Computed values

Fe2Pd9Zr (P4/mmm); LDA; magnetization M: 0.69 μB per atom
AlGa5N7Y (R3m); PBEsol; m_e*: 0.33 m_0